{"formula": "wurtzite GaN", "sg": "P6_3mc", "case": "interstitial Fe (Fe_i), charge +1, spin 3/2, about C3v symmetry, nucleus: N with 4 Ga at 1.95 to 2.00 Å, 2.47 Å from the atom with the most spin, mean of 3 alike", "xc": "DD-PBE0 on HSE06 geometries", "a_iso(¹⁴N) [MHz]": 5.55, "¹⁴N anisotropic hyperfine constant b (A∥ = a + 2b) [MHz]": 0.79, "e²Qq/h (¹⁴N) [MHz]": -0.34, "Voronoi spin population of the atom [electrons]": 0.030}
{"formula": "transition state of the gas-phase oxidative addition CoCp(CO) + NH3 → CoH(NH2)Cp(CO)", "case": "reaction in the triplet state", "xc": "ωB97X-D3(BJ)", "breaking N–H bond length [Å]": 1.76, "breaking-bond N-H MBO": 0.24, "r(Co–N) for the bond being formed [Å]": 1.86, "Mayer's bond order for the nascent cobalt-nitrogen bond": 0.90, "r(Co–H) for the bond being formed [Å]": 1.47, "Mayer's bond order for the nascent cobalt-hydrogen bond": 0.67}
{"formula": "free-standing rutile (P42/mnm) TiO2(101) slab with 3 cation layers", "case": "clean slab", "xc": "r²SCAN+rVV10", "remark": "not checked against measurements; these methods wrongly put other TiO2 phases below rutile", "excess energy over the rutile-type (P42/mnm) bulk crystal [meV per cation]": 829.3}
{"formula": "In substituted at the Ta position in non-crystalline Ru50Ta50", "case": "averaged over sites", "xc": "r2SCAN meta-GGA", "remark": "not checked against measurements; a learned potential made the glass; only 2 sites gave a value; sites were chosen for an easy hop of the host's atom", "vacancy binding energy, Eb, with a neighbouring Ta vacancy (positive if attractive) [eV]": 0.20, "hopping barrier to a neighbouring vacant Ta site [eV]": 0.34}
{"formula": "slab model of the antipolar orthorhombic Pbca Hf0.5Zr0.5O2 (001) surface (free-standing, 6 cation layers)", "case": "hkl relative to a 10.0 Å × 5.2 Å × 5.1 Å cell, alternating Hf and Zr cation planes, each surface covered with 5 H2O per 53 Å² cell", "xc": "r²SCAN+rVV10", "remark": "not checked against measurements", "mean cation q_Bader (cation layer 1 from the surface, two-face average) [e]": 2.69, "mean cation q_Bader (cation layer 2 from the surface, two-face average) [e]": 2.67, "mean cation q_Bader (cation layer 3 from the surface, two-face average) [e]": 2.67}
{"formula": "amorphous Si3N4 with 4.3 NH2 and 4.3 NH per nm²", "case": "reaction RuO4 → RuO4* (in which the surface's Si-N bond parts) at a full inhibitor layer of 1,2,4-triazole (bound by triazole + NH2* → C2H2N3* + NH3; 3.4 per nm²), less one molecule per cell,, 1.16 nm² cell, gas at 10 Pa", "xc": "transition-state theory on HSE06-D3(BJ)//r²SCAN+rVV10", "remark": "not checked against measurements; from a constrained structure, not a true saddle; its edge-sharing tetrahedra may be unusually reactive; one patch of a glass that a learned potential made; the slab has a lower form; with estimated vibrations", "log10 of the surface reaction rate constant relative to the adsorbed state, k in s⁻¹, T = 250 °C": -15.8}
{"formula": "gaseous BCl(OH2)⁻", "case": "doublet, anion of: aquachloroboron", "xc": "ωB97X-D3(BJ)", "remark": "the ion is at best metastable", "distance between B and Cl [Å]": 1.855, "distance between B and O [Å]": 3.107, "θ_Cl-B-O [deg]": 142}
{"formula": "slab model of the tetragonal HfO2 (110) surface (P42/nmc, free-standing, 6 cation layers)", "case": "indexing cell 3.6 Å × 3.6 Å × 5.2 Å, O-to-NH substitution density of 1 per 26 Å² per side", "xc": "r²SCAN+rVV10", "remark": "not checked against measurements; the film left that phase as it relaxed, and what it became depends on the search", "surface relaxation of the metal-layer spacing d_1,2 compared with the bulk crystal (first layer outermost, mean of both surfaces) [%]": 2.8, "surface relaxation of the metal-layer spacing d_2,3 compared with the bulk crystal (first layer outermost, mean of both surfaces) [%]": 3.5, "surface relaxation of the metal-layer spacing d_3,4 compared with the bulk crystal (first layer outermost, mean of both surfaces) [%]": 3.3}
{"formula": "the gas-phase reaction SiH2(NMe2)2 + H2O → SiH(NMe2)2(OH) + H2", "xc": "PBE0-D3(BJ)", "reaction enthalpy at 298 K [kJ/mol]": -95.1, "ΔS of reaction at T = 298 K and p = 1 bar [J/(mol K)]": -28}
{"formula": "La(Hf) substitutional point defect at the 180° domain wall with (010) wall plane in FE orthorhombic Pca2_1 HfO2", "case": "defect of charge -1 at (0, 0, 0) in paraelectric parent coordinates, one per 106 Å² of wall, tetragonal pattern unreversed, polar layers unshifted, oxygen staying within its cation tetrahedron as the wall advances", "xc": "PBEsol on r²SCAN+rVV10 geometries", "remark": "not checked against measurements", "energy barrier for moving the defect-free domain wall over the same wall area [eV]": 0.463}
{"formula": "Si0.5Ge0.5(100), with OH on each dimer's Si and H on its Ge, on alternate sides of the row", "case": "etch step (*Ge)(*GeH)(*Si)Si(OH) + HF(g) + HF(g) → (*GeH)(*Si)SiF(OH) + *GeH + HF(g) (HF breaking the Si-Ge back bond, with a second HF as the proton's relay), at the Si that starts bonded to O at 1.66, Si at 2.36, Ge at 2.39 and Ge at 2.47 Å, whose 2.39 Å bond breaks, 1.22 nm² cell", "xc": "r²SCAN+rVV10", "remark": "one random arrangement of the alloy", "Si-F distance at the transition state (a bond that the reaction forms) [Å]": 3.60, "F-H distance at the transition state (a bond that the reaction forms) [Å]": 1.35, "Ge-H distance at the transition state (a bond that the reaction forms) [Å]": 1.75, "F-H distance at the transition state (a bond that the reaction breaks, shorter of two) [Å]": 1.00, "F-H distance at the transition state (a bond that the reaction breaks, longer of two) [Å]": 1.49, "scissile Si–Ge bond length in the transition structure [Å]": 2.72}
{"formula": "CH2* dissociation to CH* + H* at the (211) surface of rhodium", "xc": "harmonic transition-state theory on rev-vdW-DF2", "remark": "this method missed its lab check on barriers", "log₁₀ of the forward rate constant kf (s⁻¹) at 200 °C": 11.4, "log₁₀ of the forward rate constant kf (s⁻¹) at 300 °C": 11.6, "log₁₀ of the forward rate constant kf (s⁻¹) at 400 °C": 11.8, "log10 of the reverse rate coefficient in s⁻¹ per surface site at 300 °C, for unit coverages of the reacting species": 6.1}
{"formula": "α-Al2O3", "sg": "R-3c", "case": "C on Al's site next to interstitial O, charge +2, C1 symmetry, local vibrational mode: the 2nd highest of 5", "xc": "HSE06 at r²SCAN's lattice", "remark": "its lab check passed, but had no case like this", "harm. freq. [cm⁻¹]": 1149}
{"formula": "p(2×2)-reconstructed Si(100) slab (initially adsorbate-free, tilted dimers) with F added at a surface density of 1.7 nm⁻²", "case": "recoil ejection of F from the surface, outermost F atom with 1 F-Si bond to the surface, 6.785 eV recoil along the outward surface normal, 1.18 nm² cell, 0 K, single trajectory", "xc": "r²SCAN molecular dynamics", "instantaneous restoring force experienced by F at time 6.78 fs [eV/Å]": 3.91, "instantaneous restoring force experienced by F at time 14.93 fs [eV/Å]": 2.94, "instantaneous restoring force experienced by F at time 23.28 fs [eV/Å]": 2.15, "instantaneous restoring force experienced by F at time 35.69 fs [eV/Å]": 1.10, "instantaneous restoring force experienced by F at time 50.7 fs [eV/Å]": 0.39, "instantaneous restoring force experienced by F at time 67.66 fs [eV/Å]": 0.22}
{"formula": "Cl–Si bond scission of SiCl* to Cl* + Si* over W(110)", "xc": "harmonic transition-state theory on RPBE//rev-vdW-DF2", "remark": "the saddle is mainly another motion than the bond's breaking", "log₁₀ of the forward rate constant kf (s⁻¹) at 200 °C": 6.4, "log₁₀ of the forward rate constant kf (s⁻¹) at 300 °C": 7.4, "log₁₀ of the forward rate constant kf (s⁻¹) at 400 °C": 8.1, "log10 of the reverse rate coefficient in s⁻¹ per surface site at 300 °C, for unit coverages of the reacting species": 5.0}
{"formula": "4H-SiC", "sg": "P63mc", "case": "interstitial N, 4H polytype, charge -1, C1 symmetry, local vibrational mode: the highest of 2, an asymmetric C-N-Si stretch", "xc": "PBEsol at r²SCAN's lattice", "harm. freq. [cm⁻¹]": 1309}